Computed values

Compound  System  Method  Remark  Result
clean molybdenum (110) surface  AlCl3 adsorbed on a full inhibitor layer of butanethiol (bound by BuSH → C4H9S* + ½ H2; 5.9 per nm²), less one molecule per cell,, surface cell area 1.54 nm²  transition-state theory on optB88-vdW//r2SCAN+rVV10  not checked against measurements; it binds more strongly between the inhibitors; with estimated vibrations  Arrhenius activation energy of molecular desorption (250 °C) 0.57 eV; log10 of the rate constant of molecular desorption in s⁻¹ (150 °C) 10.1; log10 of the rate constant of molecular desorption in s⁻¹ (250 °C) 11.4; log10 of the rate constant of molecular desorption in s⁻¹ (350 °C) 12.3
clean copper (111) surface  dimethylbis(methylcyclopentadienyl)hafnium adsorbed on a full inhibitor layer of aniline (bound by aniline → C6H6N* + ½ H2; 5.4 per nm²), less one molecule per cell,, surface cell area 1.48 nm²  transition-state theory on r2SCAN+rVV10  not checked against measurements; with estimated vibrations  Arrhenius activation energy of molecular desorption (250 °C) 0.57 eV; log10 of the prefactor of molecular desorption in s⁻¹ (250 °C) 18.4; log10 of the rate constant of molecular desorption in s⁻¹ (150 °C) 11.5; log10 of the rate constant of molecular desorption in s⁻¹ (250 °C) 12.8
amorphous Si3N4, surface groups: 4.3 NH2/nm² + 4.3 NH/nm²  bis(cyclopentadienyl)nickel adsorbed, surface cell area 1.16 nm²  r2SCAN+rVV10  not checked against measurements; one patch of a glass that a learned potential made; the slab has a lower form  molecular adsorption energy (negative if bound) -0.72 eV
a-SiO2 slab with 4.1 surface OH per nm²  reaction CCTBA → Co2(CO)5(C6H10)* + CO (CCTBA = dicobalt hexacarbonyl tert-butylacetylene) at a full inhibitor layer of (dimethylamino)trimethylsilane (bound by SiMe3(NMe2) + H* → SiC3H9* + C2H7N; 2.8 per nm²), less one molecule per cell,, surface cell area 1.45 nm²  rev-vdW-DF2//r2SCAN+rVV10  not checked against measurements; from a constrained structure, not a true saddle; one patch of a glass that a learned potential made; the slab has a lower form  transition-state energy (relative to the separated reactants) 0.78 eV; activation barrier (from the adsorbed state) 1.57 eV; shift of the transition-state energy by the inhibitor (inhibited less uninhibited surface, each at its best site) 0.10 eV
clean tungsten (110) surface  reaction [C4H9S]* + MoO2Br2 → Br* + [C4H9S]MoO2Br at a full inhibitor layer of butanethiol (bound by BuSH → C4H9S* + ½ H2; 6.1 per nm²), cell footprint 1.48 nm², gas pressure set to 10 Pa  transition-state theory on r2SCAN+rVV10  not checked against measurements; from a constrained structure, not a true saddle; the adsorbed precursor is ionized, so this holds only at about one per cell; the top may be a constrained point on the way into the layer; with estimated vibrations  log10 of the prefactor of the reaction from the adsorbed state in s⁻¹ (400 °C) 12.2; log10 of the rate constant of the reaction from the adsorbed state in s⁻¹ (400 °C) -9.1
hydroxylated monoclinic ZrO2(-111), with 4.5 bridging OH per nm², carrying the product of O-H* + Mo(MeCp)(CO)2(NO) → O-Mo(CO)2(NO)* + MeCpH  H2 adsorbed, surface cell area 1.33 nm²  r2SCAN+rVV10  not checked against measurements; the reference surface relaxed to a lower form  molecular adsorption energy (negative if bound) -0.07 eV
bare TiN(100)  reaction AlHMe2 → C2H6Al* + H* (by C-H scission, on the surface's metal atoms; AlHMe2 = hydridodimethylaluminium) at a full inhibitor layer of butanethiol (bound by BuSH → C4H9S* + ½ H2; 5.6 per nm²), 1.78 nm² cell, gas at 10 Pa  transition-state theory on rev-vdW-DF2//r2SCAN+rVV10  not checked against measurements; an unconfirmed saddle; assumes that the H is carried off; its electronic state is in doubt; other bonds change too; the inhibitors move aside, over an unknown barrier; the reference layer relaxed to a lower form; with estimated vibrations  log10 of the net rate per site in s⁻¹, ignoring competing reactions (150 °C) -24.6; log10 of the net rate per site in s⁻¹, ignoring competing reactions (250 °C) -20.4; log10 of the net rate per site in s⁻¹, ignoring competing reactions (350 °C) -17.5
bare amorphous HfO2 surface  MoF6 adsorbed, surface cell area 1.19 nm²  r2SCAN+rVV10  a lower, reacted state exists; includes a rearrangement of the surface; one patch of a glass that a learned potential made  change in the cell's dipole moment on adsorption (positive if its positive end points outward) -0.47 e Å; zero-point correction to the adsorption energy 0.05 eV; harmonic entropy of adsorption (250 °C, 1 bar) -186 J/(mol K)
clean ruthenium (0001) surface  reaction C7H18NSi* + H2O → SiMe3(NEt2) + OH* at a full inhibitor layer of (diethylamino)trimethylsilane (bound by SiMe3(NEt2) → SiC7H18N* + ½ H2; 1.9 per nm²), cell footprint 1.57 nm², gas pressure set to 10 Pa  transition-state theory on rev-vdW-DF2//r2SCAN+rVV10  r2SCAN+rVV10 missed its lab check on layers' densities and losses; other bonds change too  Arrhenius activation energy of desorption of the gaseous product (250 °C) 0.87 eV; log10 of the rate constant of desorption of the gaseous product in s⁻¹ (250 °C) 9.2
amorphous Al2O3 with 7.2 OH per nm²  reaction O-H* + InCp → O-In* + CpH (InCp = (cyclopentadienyl)indium) at a full inhibitor layer of aniline (bound by aniline + OH* → C6H6N* + H2O; 4.5 per nm²), 1.11 nm² cell, gas at 10 Pa  transition-state theory on ωB97M-V//r2SCAN+rVV10  not checked against measurements; one patch of a glass that a learned potential made; the slab has a lower form; with estimated vibrations  Arrhenius activation energy of the reaction from the adsorbed state (250 °C) 1.80 eV; log10 of the rate constant of the reaction from the adsorbed state in s⁻¹ (250 °C) -4.9; log10 of the reverse rate constant in s⁻¹ (250 °C) -1.3; log10 of the reaction probability per collision (250 °C) -18.2
clean platinum (111) surface  reaction Ru(tmm)(CO)3 → Ru(tmm)(CO)2* + CO* (Ru(tmm)(CO)3 = tricarbonyl(trimethylenemethane)ruthenium) at a full inhibitor layer of pyridine (bound by pyridine → C5H4N* + ½ H2; 4.2 per nm²), cell footprint 1.67 nm², gas pressure set to 10 Pa  transition-state theory on r2SCAN+rVV10  not checked against measurements; an unconfirmed saddle; with estimated vibrations  log10 of the prefactor of the reaction from the adsorbed state in s⁻¹ (250 °C) 11.8; log10 of the rate constant of the reaction from the adsorbed state in s⁻¹ (250 °C) -5.9
amorphous TiO2 with 4.1 OH per nm²  reaction O-H* + Si(nPr)(OMe)3 → O-Si(nPr)(OMe)2* + MeOH (Si(nPr)(OMe)3 = trimethoxy(propyl)silane), 1.46 nm² cell, gas at 10 Pa  transition-state theory on rev-vdW-DF2//r2SCAN+rVV10  this method missed its lab check on sticking probabilities; one patch of a glass that a learned potential made; the saddle covers only part of the step; the saddle may be that of another motion  log10 of the net rate per site in s⁻¹, ignoring competing reactions (150 °C) 1.2; log10 of the net rate per site in s⁻¹, ignoring competing reactions (250 °C) 0.2; log10 of the net rate per site in s⁻¹, ignoring competing reactions (350 °C) -0.4; log10 of the net rate per site in s⁻¹, ignoring competing reactions (450 °C) -0.9
Si0.5Ge0.5(100)-(2×1) slab with one H adsorbed on each atom of the surface dimers  (cyclopentadienyl)tris(dimethylamido)hafnium adsorbed, surface cell area 1.22 nm²  HSE06-D3(BJ)//r2SCAN+rVV10  not checked against measurements; one random arrangement of the alloy  molecular adsorption energy (negative if bound) -0.83 eV
clean NiAl(110)  reaction Ru(tmm)(CO)3 → Ru(tmm)(CO)2* + CO* (Ru(tmm)(CO)3 = tricarbonyl(trimethylenemethane)ruthenium), surface cell area 0.92 nm²  rev-vdW-DF2//r2SCAN+rVV10  r2SCAN+rVV10 missed its lab check on barriers; a higher saddle may lie on the way; a lower path may exist  transition-state energy (relative to the separated reactants) -0.42 eV
Ru(0001) surface covered by disordered RuO2 with 3.8 OH/nm² (Ru native-oxide model)  reaction C6H6N* + H2O → aniline + OH* at a full inhibitor layer of aniline (bound by aniline + OH* → C6H6N* + H2O; 3.8 per nm²), surface cell area 1.57 nm²  rev-vdW-DF2//r2SCAN+rVV10  r2SCAN+rVV10 missed its lab check on layers' densities and losses; a higher saddle may lie on the way; its electronic state is in doubt; one patch of a glass that a learned potential made  activation barrier (from the adsorbed state) 1.20 eV; transition-state energy (relative to the separated reactants) 0.20 eV
amorphous MoO3 with 4.1 OH per nm² (a model of molybdenum's native oxide), carrying the product of O-H* + Mo(NtBu)2(NMe2)2 → O-Mo(NtBu)2(NMe2)* + HNMe2  reaction Mo(NtBu)2(NMe2)* + H2 → MoH(NtBu)2* + HNMe2, 1.46 nm² cell, gas at 10 Pa  transition-state theory on optB88-vdW//r2SCAN+rVV10  not checked against measurements; from a constrained structure, not a true saddle; one patch of a glass that a learned potential made; with estimated vibrations  log10 of the net rate per site in s⁻¹, ignoring competing reactions (150 °C) -8.1; log10 of the net rate per site in s⁻¹, ignoring competing reactions (250 °C) -5.8; log10 of the net rate per site in s⁻¹, ignoring competing reactions (350 °C) -4.2; log10 of the net rate per site in s⁻¹, ignoring competing reactions (450 °C) -3.1
(0001)-oriented hexagonal La2O3 with a hydroxyl-terminated surface carrying 10.0 OH sites per nm²  reaction C6H6N* + H* → aniline at a full inhibitor layer of aniline (bound by aniline + OH* → C6H6N* + H2O; 3.3 per nm²), surface cell area 1.20 nm²  r2SCAN+rVV10  the slab has a lower form; the surface has many forms, and lower ones may exist  Bader charge of the reacting O atom at the transition state -1.34 e; Bader charge of the reacting H atom at the transition state 0.51 e; Bader charge of the reacting N atom at the transition state -1.27 e; Bader charge of the reacting C atom at the transition state -0.08 e
H–Si(110) (every top-layer Si singly H-terminated)  reaction Si-H* + Hf(MeCp)2Me(OMe) → Si-Hf(MeCp)2(OMe)* + CH4 (Hf(MeCp)2Me(OMe) = methoxo(methyl)bis(methylcyclopentadienyl)hafnium), cell footprint 1.25 nm², gas pressure set to 10 Pa  transition-state theory on r2SCAN+rVV10  not checked against measurements  Arrhenius activation energy of desorption of the gaseous product (250 °C) 0.06 eV; log10 of the prefactor of desorption of the gaseous product in s⁻¹ (250 °C) 13.1; log10 of the rate constant of desorption of the gaseous product in s⁻¹ (250 °C) 12.6
wurtzite CoO(0001) with 5.7 bridging OH per nm² (a model of cobalt's native oxide)  MoO2Cl2 adsorbed on a full inhibitor layer of aniline (bound by aniline + OH* → C6H6N* + H2O; 3.6 per nm²), less one molecule per cell,, 1.40 nm² cell, gas at 10 Pa  transition-state theory on rev-vdW-DF2//r2SCAN+rVV10  not checked against measurements; this method nearly closes the oxide's gap; with estimated vibrations  log10 of the equilibrium fractional coverage by the intact molecule, ignoring reactions (400 °C) -0.1
4H-SiC(0001) slab with every top-layer silicon atom terminated by one hydrogen atom  reaction Si-H* + HfCp(NMe2)3 → Si-Hf(C5H5)(NMe2)2* + HNMe2 (HfCp(NMe2)3 = (cyclopentadienyl)tris(dimethylamido)hafnium), cell footprint 0.98 nm², gas pressure set to 10 Pa  transition-state theory on ωB97M-V//r2SCAN+rVV10  r2SCAN+rVV10 missed its lab check on sticking probabilities; from a constrained structure, not a true saddle; on the hexagonally stacked one of this polytype's two terraces; with estimated vibrations  Arrhenius activation energy of the reaction from the adsorbed state (250 °C) 1.83 eV; log10 of the rate constant of the reaction from the adsorbed state in s⁻¹ (250 °C) -7.1; log10 of the reaction probability per collision (250 °C) -19.3
amorphous WO3 with an OH density of 4.1 nm⁻², as a model of native W oxide  reaction O-H* + MoCl5 → O-MoCl4* + HCl at a full inhibitor layer of ethanol (bound by EtOH + OH* → C2H5O* + H2O; 3.4 per nm²), cell footprint 1.46 nm², gas pressure set to 10 Pa  transition-state theory on HSE06-D3(BJ)//r2SCAN+rVV10  not checked against measurements; a surface atom is drawn up, over an unknown barrier; from a constrained structure, not a true saddle; one patch of a glass that a learned potential made; the products lie above the transition state; with estimated vibrations  Arrhenius activation energy of the reaction from the adsorbed state (400 °C) 0.64 eV; log10 of the rate constant of the reaction from the adsorbed state in s⁻¹ (400 °C) 8.4; log10 of the reaction probability per collision (400 °C) -1.5